Calculated properties

At the PET-OMat-S (machine-learned potential) level, V$_6$GeAs in Pm$\bar{3}$, cubic shows a formation energy referenced to the Pm$\bar{3}$n phases of V$_3$Ge and V$_3$As of -7.076 meV atom⁻¹. According to DFT (LDA), V$_{12}$Ge$_3$As in Fm$\bar{3}$, cubic (remark: doubtful: it includes the strain energy of another functional's geometry) has a formation energy referenced to the Pm$\bar{3}$n phases of V$_3$Ge and V$_3$As of -0.721 meV atom⁻¹.